compound & symmetry & method & electron effective mass [m_e] \\
\hline
YInSe2 (yttrium indium selenide) & R3m & HSE06 hybrid DFT & 0.46 \\